Simulation summary

Crystal  Case  Theory  Remark  ¹⁷O quadrupole coupling C_Q (eQV_zz/h) [MHz]
InGaZnO4 in the amorphous state  O atom (bonded to 1 In, 1 Ga and 2 Zn; 2.34 Å from the defect) at an O vacancy (charge +2; the missing O was bonded to 3 In and 1 Ga; nearest metals Ga at 2.2 Å, In at 2.2 Å, In at 2.3 Å, In at 2.6 Å and Ga at 3.4 Å)  LAK on r2SCAN geometries  such values missed their lab check; a learned potential made the glass  3.14